low-density amorphous InGaZnO4 (5.53 g/cm³), O atom (bonded to 2 Ga and 1 Zn; 3.08 Å from the defect) at an O vacancy holding two H (charge 0; as two H on metals; the missing O was bonded to 1 In, 1 Ga and 1 Zn; nearest metals Zn at 2.6 Å, In at 2.6 Å, Ga at 2.7 Å, Zn at 2.9 Å and Zn at 3.2 Å)
functional: LAK on r2SCAN geometries
remark: such values missed their lab check; a learned potential made the glass
C_Q (e²qQ/h) of ¹⁷O: 4.85 MHz